N_{O} in cubic Sc2O3 (net spin 0 μB at charge +1 and 1 μB at charge 0) was studied in DD-r2SCAN (remark: a lower electronic state was found; the carrier changes its orbital on the way; one vibration describes it poorly; from an extrapolated curve; such barriers missed their lab check, and real ones can be far lower), where its classical electron-capture energy barrier from the crossing of the configuration-coordinate curves, initial charge +1 equals 0.01 eV.
Within LAK on r2SCAN geometries, an In atom (bonded to 4 O; to 5 O without the defect; 2.39 Å from the defect) at an O vacancy (charge +2; the missing O was bonded to 1 In and 3 Zn; nearest metals Zn at 2.4 Å, In at 2.4 Å, Zn at 2.5 Å, Zn at 2.7 Å and Zn at 2.9 Å) in amorphous In-Zn oxide (In:Zn = 1:3) (remark: such values missed their lab check, which had only other elements; a learned potential made the glass; the sign means little, as η is near 1) is found to have a ¹¹⁵In NMR quadrupolar coupling parameter C_Q of 232 MHz.